formula; space group; case; method; remark; result
NiAuSn6 intermetallic; R-3; -; DFT (PBEsol); -; density of states within about 0.2 eV of the Fermi level 0.403 states/eV per atom
BaNiGa2 intermetallic; Cmcm; (001) slab, film thickness 3.5 Å; DFT (r2SCAN); -; density of states within about 0.2 eV of the Fermi level 0.856 states/eV per atom
AgCu8 intermetallic; R-3; (0001) slab, film thickness 6.3 Å; r²SCAN+SOC; -; density of states within about 0.2 eV of the Fermi level 0.280 states/eV per atom
ZrPd5In4; P4/mmm; (110) surface, 7.1 Å film; hybrid DFT (HSE06); -; density of states within about 0.2 eV of the Fermi level 0.481 states/eV per atom
Ta5Mo2; I4/mmm; (100) surface, 8.1 Å film; r²SCAN+SOC; -; density of states within about 0.2 eV of the Fermi level 0.888 states/eV per atom
Sn2VS2Se4; Cm; free-standing 2D crystal, 1L nanosheet; rVV10; -; "density of states within about 0.2 eV of the Fermi level 0.404 states/eV per atom; spin polarisation near the Fermi level 50.34 %; largest spin moment on one atom 0.806 μB"
Cs2NaFeH6 (cesium sodium iron hydride); P-3m1; -; DFT (r2SCAN); -; "density of states within about 0.2 eV of the Fermi level 0.533 states/eV per atom; spin polarisation near the Fermi level -100 %; largest spin moment on one atom 1.107 μB"
CoCu2Al4; -; (100) film, about 12 Å thick (on the ordered crystal's own axes), with In for the outermost Al; hybrid DFT (HSE06); -; density of states within about 0.2 eV of the Fermi level 0.330 states/eV per atom
Sc2Pd3Au4 intermetallic; C2/m; -; DFT (PBEsol); -; density of states within about 0.2 eV of the Fermi level 0.500 states/eV per atom
SnHfS2Te2; P2/m; free-standing 2D crystal, 2 layers thick; SOGGA; -; density of states within about 0.2 eV of the Fermi level 0.155 states/eV per atom
Mg3Y2Sc intermetallic; P4/mmm; (110) slab, film thickness 10.4 Å; mTASK; -; density of states within about 0.2 eV of the Fermi level 1.105 states/eV per atom
PdAu4Ag4; I4/mmm; (001) surface, 4.0 Å film; hybrid DFT (HSE06); doubtful: the k-mesh, or the interpolation on it, may be too coarse; density of states within about 0.2 eV of the Fermi level 0.282 states/eV per atom
Rb2NbCl6 (rubidium niobium chloride); Fm-3m; (111) slab, film thickness 11.5 Å; WC; -; density of states within about 0.2 eV of the Fermi level 1.226 states/eV per atom
Y2Ge3; Immm; (001) surface, 4.2 Å film; DFT-LDA; -; density of states within about 0.2 eV of the Fermi level 1.096 states/eV per atom
BaIr intermetallic; R-3m; (11-20) slab, film thickness 6.5 Å; HSEsol; -; "density of states within about 0.2 eV of the Fermi level 0.375 states/eV per atom; spin polarisation near the Fermi level 49.06 %; largest spin moment on one atom 0.304 μB"
Mg3ZnAl intermetallic; C2/m; (110) slab, film thickness 16.7 Å; hybrid DFT (HSE06); -; density of states within about 0.2 eV of the Fermi level 0.361 states/eV per atom
AgCu6; Immm; (010) surface, 7.0 Å film; vdW-DF-cx; doubtful; density of states within about 0.2 eV of the Fermi level 0.291 states/eV per atom
CaPtSi (calcium platinum silicide); P2_13; (001) slab, film thickness 12.6 Å; HSEsol; -; density of states within about 0.2 eV of the Fermi level 0.365 states/eV per atom
Ga4InP2Sb3; R3m; -; DFT (r2SCAN); -; density of states within about 0.2 eV of the Fermi level 0.027 states/eV per atom
ScTiIr intermetallic; P-62m; (10-10) slab, film thickness 9.4 Å; DFT (PBEsol); -; density of states within about 0.2 eV of the Fermi level 1.338 states/eV per atom
ordered Zr0.5Ti0.5Pd; -; thin (110)-oriented layer, film thickness ~13 Å, plane indexed on the ordered lattice, Zn replacing the outermost Pd atoms; DFT (r2SCAN); -; "density of states within about 0.2 eV of the Fermi level 0.782 states/eV per atom; spin polarisation near the Fermi level 0.85 %; largest spin moment on one atom 1.234 μB"
Hf3WC4; C2/m; -; HISS; -; density of states within about 0.2 eV of the Fermi level 0.227 states/eV per atom
La2GaAl2Ge (lanthanum gallium aluminum germanide); P-6m2; (11-20) slab, film thickness 6.5 Å; DFT (PBEsol); -; density of states within about 0.2 eV of the Fermi level 0.927 states/eV per atom
Ti2Nb2C3 (titanium niobium carbide); C2/m; (001) slab, film thickness 10.5 Å; DFT (PBEsol); -; density of states within about 0.2 eV of the Fermi level 0.645 states/eV per atom
(11-20) Co2Mn2SiGe surface; P-6m2; film thickness 6.0 Å; vdW-DF2; -; "density of states within about 0.2 eV of the Fermi level 1.050 states/eV per atom; spin polarisation near the Fermi level -0.51 %; largest spin moment on one atom 2.445 μB"
Ru2IrSi3 (ruthenium iridium silicide); P4/mmm; (101) slab, film thickness 5.6 Å; DFT (PBEsol); doubtful; density of states within about 0.2 eV of the Fermi level 0.469 states/eV per atom
BaRu2As2; -; (101) film, about 8 Å thick (on the ordered crystal's own axes), with P for the outermost As; DFT (PBEsol); -; density of states within about 0.2 eV of the Fermi level 0.849 states/eV per atom
TaSn intermetallic; P2_13; (001) slab, film thickness 10.8 Å; hybrid DFT (HSE06); -; density of states within about 0.2 eV of the Fermi level 0.346 states/eV per atom
(11-20) La4N2O surface; R-3m; film thickness 9.1 Å; DFT (r2SCAN); -; density of states within about 0.2 eV of the Fermi level 0.546 states/eV per atom
Zr2Co2Sn intermetallic; -; thin (100)-oriented layer, thickness t ≈ 11 Å (ordered-cell indices); HISS; -; density of states within about 0.2 eV of the Fermi level 0.342 states/eV per atom
Au3Zn intermetallic; P-6m2; -; DFT-LDA; -; "density of states within about 0.2 eV of the Fermi level 0.303 states/eV per atom; mean Fermi velocity 9.860 10⁵ m/s"
Mg3Y2Au4 intermetallic; P-3m1; -; r²SCAN+SOC; -; density of states within about 0.2 eV of the Fermi level 0.507 states/eV per atom